First-principles data

Q: What does PET-MAD, anharmonic (SCPH), on a structure that the potential relaxed and DFT didn't give for rhombohedral YAl3B4O12 [R32, rhombohedral] (temperature: 300)?
A: The anharmonicity σ, without zero-point motion, at 300 K by SCPH in a learned potential is 0.16.